Simulation summary

According to r2SCAN with HSE06 band edges, a Li-on-Ca substitution (Li<sub>Ca</sub>) in Ca<sub>2</sub>(Se<sub>2</sub>O<sub>5</sub>)(SeO<sub>3</sub>) (P-1, #2) (2i site at (0.21, 0.34, 0.04), under the growth conditions most favorable for the defect) has an energy of formation for net charge +1 with the electron chemical potential at the VBM of 1.02 eV, an energy of formation for net charge 0 with the electron chemical potential at the VBM of 1.41 eV and an energy of formation for net charge -1 with the electron chemical potential at the VBM of 2.85 eV.
At the r2SCAN+rVV10 with HSE06 band edges level, a N-on-Se substitution (N<sub>Se</sub>) in YPSe<sub>3</sub>S (P-1, #2) (2i position, fractional coordinates 0.12, 0.53, 0.77) shows an acceptor ionization energy (1-/0) of 0.80 eV and a (1-/0) charge transition level below the CBM of 1.34 eV.
At the r2SCAN with HSE06 band edges level, the Ca vacancy (V<sub>Ca</sub>) in orthorhombic CaGeO<sub>3</sub> perovskite shows a zero-phonon energy for electron capture at a centre of charge -1 of 2.56 eV, an E<sub>rel</sub> (e⁻ capture at q = -1) of 1.08 eV, a mean phonon energy ħω for electron capture at q = -1 of 60 meV, a lower bound on the Huang–Rhys factor S for electron capture in charge state -1 of 18.0, a classical barrier height E<sub>b</sub> for radiationless electron capture at defect charge -1 of 0.51 eV and a PL band maximum ħω_max for radiative capture of a CBM electron in charge state -1 of 1.48 eV.
According to HSE, F on O's site next to a vacancy of Ge in alpha-quartz GeO2 (P3121) (remark: F_O–v_Ge(-3) may not be converged; F_O–v_Ge can rearrange into a lower defect; v_Ge(-4) may not be converged; v_Ge can rearrange into a lower defect) has an association energy (energy released on pairing) for E<sub>F</sub> at the CBM of 2.06 eV.
At the HSE level, Si on P's site in CaGa2P2 (P63/mmc) shows an acceptor ionization energy (1-/0) of 0.01 eV and a (1-/0) charge transition level below the CBM of 0.75 eV.
At the r2SCAN with HSE06 band edges level, a S-on-Se antisite defect (S<sub>Se</sub>) in Al<sub>4</sub>C<sub>2</sub>SeS (I-4, #82) (under the most favorable growth conditions for the defect) shows a formation energy for E<sub>F</sub> in the middle of the band gap of 0.01 eV.
At the r2SCAN+rVV10 with HSE06 band edges level, a Zn-on-Hg antisite defect (Zn<sub>Hg</sub>) in HgZn<sub>2</sub>Te<sub>3</sub> (Cc, #9) (under the most favorable growth conditions for the defect) shows a formation energy for E<sub>F</sub> in the middle of the band gap of 0.05 eV.
According to r2SCAN with HSE06 band edges, a native N interstitial (N<sub>i</sub>) in YAl<sub>3</sub>N<sub>4</sub> (Cm, #8) (under the most favorable growth conditions for the defect) has an energy of formation for net charge +3 with the electron chemical potential at the VBM of -0.25 eV, an energy of formation for net charge +2 with the electron chemical potential at the VBM of 0.20 eV, an energy of formation for net charge 0 with the electron chemical potential at the VBM of 3.01 eV, an energy of formation for net charge -1 with the electron chemical potential at the VBM of 5.04 eV, an energy of formation for net charge -2 with the electron chemical potential at the VBM of 9.53 eV and an energy of formation for net charge -3 with the electron chemical potential at the VBM of 12.07 eV.